First-principles data

1. In3AgSb2Te2 (space group P-4m2): r2SCAN+rVV10 B0 45 GPa
2. Ni3Mg2Si5 (space group Cmc2_1): r2SCAN ε2^inter(3 eV) 21, ε2^inter(5 eV) 10